DFT results

compound & symmetry & method & result \\
\hline
Na₅Li₄Ti₅O₁₄ & P1, no. 1 & r²SCAN+U & mean Bader charge (Na) 0.86 e; mean Bader charge (Li) 0.90 e; mean Bader charge (Ti) 2.28 e; mean Bader charge (O) -1.38 e \\
Li₃Ni₃Sn₂ & R3m, no. 160 & r2SCAN & permittivity at 633 nm (ε1) -6.1; permittivity at 633 nm (ε2) 9.4 \\
Nb₁₀Ge₆C & P3̄1m, no. 162 & r2SCAN & colour CIELAB (L*) 78; colour CIELAB (a*) 3; colour CIELAB (b*) 5; colour CIELAB (C*) 6 \\
Ca5CdO6 & C2/m & r2SCAN & distance to the next valence band 0.00 eV \\
La₄InN & Cmcm, no. 63 & r2SCAN & states at the Fermi level per eV per atom of its element (La 5d) 0.88; states at the Fermi level per eV per atom of its element (La 4f) 0.085; states at the Fermi level per eV per atom of its element (In 5s) 0.007; states at the Fermi level per eV per atom of its element (In 5p) 0.19; states at the Fermi level per eV per atom of its element (N 2p) 0.055 \\
Ta2Mn3Ru & P63/mmc & r2SCAN & sizes of spin moments (with spin-orbit coupling, Ta) 0.15 μB; sizes of spin moments (with spin-orbit coupling, Mn) 2.56 μB \\
ordered Ta₀.₅Nb₀.₅Ir & P4/mmm, no. 123 & r2SCAN & resistivity times mean free path along worst axis 8.76 ×10⁻¹⁶ Ω m² \\
Ra₂PtH₆ & Cmce, no. 64 & r²SCAN shifted to the HSE06 gap & refractive index at 589 nm (along a) 2.19; refractive index at 589 nm (along b) 2.49; refractive index at 589 nm (along c) 2.49 \\
Y₄SiBiSe₂ & P2/m, no. 10 & r²SCAN+rVV10 & states at Fermi level with spin-orbit coupling 0.25 per eV per atom \\
Ba₅Bi₂O₂ & P4/mmm, no. 123 & r²SCAN+rVV10 & nearest neighbours (Ba–O) 2.55 Å; nearest neighbours (Ba–Bi) 3.55 Å \\
Zr3Mn8Al & P3m1 & r2SCAN & field gradient Vzz (Al) -0.96 ×10²¹ V/m²; field gradient's asymmetry (Al) 0.92; quadrupole coupling size (Al) 3.40 MHz; highest NQR line (Al) 0.912 MHz \\
Ca₂CuCoN₂ & Pmmm, no. 47 & r2SCAN & density 4.25 g/cm³ \\
SrRu2Ga3 & Cmcm & r2SCAN & interband ε2 (0.5 eV) 71; interband ε2 (0.75 eV) 50; interband ε2 (1 eV) 34; interband ε2 (1.25 eV) 25; interband ε2 (1.5 eV) 19; interband ε2 (2 eV) 10 \\
Ce₂Rh₂Ga & P1̄, no. 2 & r2SCAN & net moment 0.00 μB per atom \\
Li5NiMn2O8 & C2/m & r²SCAN+U & magnetisation 0.62 T \\
Sc3Rh4Bi & R-3m & r2SCAN & plasma frequency 2.83 eV; rms Fermi velocity 3.44 ×10⁵ m/s; resistivity times mean free path 23.8 ×10⁻¹⁶ Ω m²; lowest plasma frequency 2.76 eV; highest plasma frequency 2.95 eV; resistivity times mean free path along best axis 20.5 ×10⁻¹⁶ Ω m² \\
Ni₄Cu₃ & I4/mmm, no. 139 & r2SCAN & nearest neighbours (Ni–Ni) 2.42 Å; nearest neighbours (Cu–Cu) 2.49 Å \\
C₁₃H₇CdNO₅ & P1̄, no. 2 & r²SCAN+rVV10 & electron mass (at 5° from the normal to the ac plane) 2.7 m_e; electron mass (at 17° from [10−1]) 9.5 m_e; electron mass (at 7° from [101]) 12 m_e \\
La₃CoIn₃Ge₂ & P6̄2m, no. 189 & r2SCAN & plasma frequency 1.91 eV; rms Fermi velocity 3.26 ×10⁵ m/s; resistivity times mean free path 46.8 ×10⁻¹⁶ Ω m²; lowest plasma frequency 1.79 eV; highest plasma frequency 2.14 eV; resistivity times mean free path along best axis 37.1 ×10⁻¹⁶ Ω m² \\
RbYbCl₃ & P6₃/mmc, no. 194 & r²SCAN+rVV10 & distance to the next valence band 0.00 eV \\
RbSH (rubidium hydrogen sulfide) & R3m, no. 160 & r²SCAN+rVV10 & calculated least direct gap 3.64 eV \\
Zr₃Ni₂RhZn₃ & P6̄2m, no. 189 & r2SCAN & reflectance (450 nm) 56 %; reflectance (550 nm) 54 %; reflectance (633 nm) 48 %; reflectance (650 nm) 46 % \\
Ni₈RhSe₈ & Fm3̄m, no. 225 & r²SCAN+SOC & spin magnetisation 0.11 T \\
Rb3Li2F5 & I4/mmm & r²SCAN+SOC & valence spin splitting 0.00 meV; valence spin splitting coefficient α 0.00 eV Å; conduction spin splitting 0.00 meV; conduction spin splitting coefficient α 0.00 eV Å \\